DFT results

Compound & Space group & Theory & Density of electronic states g(E) within roughly 0.4 eV on either side of the Fermi level [states/eV per atom] & Maximum site-projected spin moment [Bohr magnetons] & Maximum absolute local orbital moment [Bohr magnetons] \\
\hline
SmNi2P2 & Fmmm & PBEsol+SOC & 1.631 & 5.253 & 1.687 \\